Compound & Space group & Method & Result \\
\hline
FrLiAl4Sb2Te4 & C2 & r2SCAN+D4 & volume 32.7 Å³/atom \\
Ge$_4$Se$_7$F$_2$ & C222$_1$, No. 20 & r2SCAN+rVV10 & calculated band gap 1.98 eV \\